Calculated properties

FrTl$_{2}$NbSe$_{4}$ [I$\bar{4}$2m] was studied in r2SCAN meta-GGA, where its static ε$_{r}$ equals 15.
Cd$_{2}$Mg$_{5}$O$_{7}$ [R3m] was studied in DFT (PBEsol) (remark: doubtful), where its static ε$_{r}$ equals 7.